When Al2 Cu2 P7 Si3 [C2] (temperature: 1200) is calculated with PET-MAD, by classical dynamics, the mean linear thermal expansion from 300 K to 1200 K in dynamics under a universal potential is 6.8 10⁻⁶/K.
We ran PBEsol on β-Lu2Si2O7 and found that its formation energy is -3.27 eV per atom.
When thallium aluminum tungsten oxide (TlAlW2O8) [P-3m1] is calculated with r2SCAN, the net magnetic moment is 0.00 μB per atom.
We ran r2SCAN on silver copper gallium oxide (Ag9Cu8Ga21O36) [P-3m1] and found that its calculated band gap is 0.00 eV.